First-principles data

N_O in a-InGaZnO4 (cooling rate 270 K/ps), O site originally coordinated by Ga (1.82 Å) and two In (2.13 and 2.18 Å)
functional: DD-PBE0
remark: a learned potential made the glass; not checked against measurements, and a related check on crystals missed; a single hole may be bound too weakly; one site in one model
(1+/0) thermodynamic transition level below the conduction band edge: 1.42 eV
(0/1-) thermodynamic transition level below the conduction band edge: 0.81 eV
(1+/0) thermodynamic transition level above the valence band edge: 1.87 eV
(0/1-) thermodynamic transition level above the valence band edge: 2.48 eV

a-SiO2 (4.1 OH/nm²), reaction [C2H3O2]* + WF6 → F* + [C2H3O2]WF5 at a full inhibitor layer of acetic acid (bound by AcOH + OH* → C2H3O2* + H2O; 3.4 per nm²), cell footprint 1.45 nm²
functional: rev-vdW-DF2//r²SCAN+rVV10
remark: not checked against measurements; one patch of a glass that a learned potential made; the slab has a lower form
reaction energy to the adsorbed products, relative to the separated reactants: -0.83 eV
E(separated products) − E(separated reactants): 0.05 eV

hcp ruthenium metal in P6_3/mmc, No. 194, migration of the Zn_Ru–v_Ru pair, path: the lowest for long-range travel
functional: GGA-PBEsol
diffusion barrier: 2.21 eV

decomposition of NH3* to NH2* + H* over Mo(110) in the presence of coadsorbed cyclopentadienyl (Cp) at 1.7 nm⁻², 1.75 nm² of surface per periodic cell
functional: r²SCAN+rVV10//rev-vdW-DF2
remark: not checked against measurements
surface reaction energy ΔE, each adsorbate in its own cell: -1.02 eV

a-HfO2 (6.7 OH/nm²), reaction O-H* + HfCp2Me2 → O-Hf(C5H5)Me2* + CpH (HfCp2Me2 = bis(cyclopentadienyl)dimethylhafnium) at a full inhibitor layer of (dimethylamino)trimethylsilane (bound by SiMe3(NMe2) + H* → SiC3H9* + C2H7N; 2.5 per nm²), less one molecule per cell,, lateral cell area 1.19 nm², under 10 Pa of gas
functional: transition-state theory on ωB97M-V//r²SCAN+rVV10
remark: not checked against measurements; from a constrained structure, not a true saddle; one patch of a glass that a learned potential made; with estimated vibrations
common logarithm of the forward reaction rate coefficient (per second, from the adsorbed state) at 250 °C: -12.9